First-principles data

| compound | space group | system | functional | remark | ω_max(Γ) [cm-1] |
|---|---|---|---|---|---|
| MgPbSSe | R3m | +2.4% uniaxial strain along [0001] | PBEsol | without LO-TO splitting | 231 |